Simulation summary

C on O's site with added H near the interface of amorphous Al2O3 on β-Ga2O3(-201) (3.4 Å into the β-Ga2O3 from interface 1) was studied in DFT-r2SCAN (remark: one site in one model; the same calculation in HSE06 missed its lab check), where its transition level above valence band of β-Ga2O3 (+1/-1) equals 1.82 eV.